First-principles data

DFT-r2SCAN gives N_i at the Si-terminated core of the 90° Shockley partial of a basal-plane dislocation in SiC in P63mc (4H polytype, Burgers vector 1/3⟨1-100⟩, line along ⟨11-20⟩, glide plane (0001), core structure: glide set, with the single-period reconstruction, one defect per 12.3 Å of line) a dNN(N), bulk, q = 0 of 1.38 Å, a Lowdin charge of N, bulk defect in charge state 0 of -0.73 e, a Hirshfeld magnetic moment of N in the bulk in charge state 0 of 0.10 μ_B and a ΔV_rel (bulk, q = 0) of 11.5 Å^3.